r²SCAN gives the 193Ir Mössbauer parameters of MnNiIr<sub>2</sub> [I4/mmm] a nuclear quadrupole splitting of Ir of 1.25 mm/s, an Ir-site V<sub>zz</sub> of 8.13 ×10²¹ V/m² and an asymmetry parameter η of the Ir EFG tensor of 0.00.
r2SCAN + SOC gives MnSn<sub>2</sub>S<sub>4</sub> [Cmmm] a m<sub>orb</sub>(Mn) for M ∥ b of 0.002 Bohr magnetons and a μ<sub>orb</sub> of Mn (spins ∥ a) of 0.003 Bohr magnetons.
r²SCAN gives CrRuIr4 [C2/m] an asymmetry parameter η of the Ru EFG tensor of 0.20.
r2SCAN + SOC gives Zr<sub>2</sub>Fe<sub>3</sub>Ir [R-3m] a m<sub>orb</sub>(Zr) for M ∥ c of -0.043 Bohr magnetons, a m<sub>orb</sub>(Fe) for M ∥ c of 0.058 Bohr magnetons, a m<sub>orb</sub>(Ir) for M ∥ c of 0.071 Bohr magnetons, a μ<sub>orb</sub> of Zr (spins ∥ a) of -0.034 Bohr magnetons and a μ<sub>orb</sub> of Ir (spins ∥ a) of 0.044 Bohr magnetons.
r2SCAN with HSE06 band edges gives Sb<sub>Ge</sub> in clinoenstatite-type magnesium metagermanate (under the most favorable growth conditions for the defect) a charge-state +1 formation energy (E<sub>F</sub> at the VB maximum) of -0.91 eV, a charge-state 0 formation energy (E<sub>F</sub> at the VB maximum) of 2.25 eV and a charge-state -1 formation energy (E<sub>F</sub> at the VB maximum) of 5.88 eV.
r²SCAN predicts that Si<sub>O</sub> in non-crystalline InGaZnO<sub>4</sub> (site-averaged, E<sub>F</sub> at the VBM, chemical potentials referenced to elemental Si and molecular O<sub>2</sub>) (remark: the same calculation in HSE06 failed its lab check; a learned potential made the glass; only 1 of 6 sites gave a value) has a defect formation energy E<sub>f</sub> in the -1 charge state of 7.97 eV.
HSE06 + SOC gives an InSb<sub>0.875</sub>P<sub>0.125</sub>/In<sub>0.4375</sub>Al<sub>0.5625</sub>As<sub>0.125</sub>Sb<sub>0.875</sub> heterostructure (substrate: InP<sub>0.25</sub>Sb<sub>0.75</sub>(001)) (remark: the electron barrier from the first layer into the second and hole barrier from the first layer into the second missed their lab checks) a VBO (first layer − the second layer) of 0.207 eV and a computed bandgap of the first layer of 0.111 eV.
r2SCAN with HSE06 band edges gives Nb<sub>i</sub> in scheelite lutetium niobate [I4<sub>1</sub>/a] (under the most favorable growth conditions for the defect) (remark: further charges may be stable) a defect formation energy with E<sub>F</sub> halfway between the VBM and CBM of -0.35 eV.